Crystal & Symmetry & System & Theory & Result \\
\hline
WMoS$_{4}$ & No. 187 & -1% biaxial strain parallel to (0001) & PET-OMat-S+D3(BJ) (machine-learned potential) & softest optical mode frequency at q = 0 (negative if unstable) 25.24 cm-1 \\
Cu2WS4 & - & sheet & HSEsol & ionization energy 6.51 eV \\
SnCdO$_{2}$ & No. 99 & under an applied pressure of 4 GPa & PBE+D3(BJ) & calculated smallest valence-to-conduction band gap at the same k-point 1.015 eV \\
PbSi$_{3}$C$_{2}$Ge$_{2}$ & No. 156 & - & DFT (PBE) & calculated band-gap energy 0.00 eV \\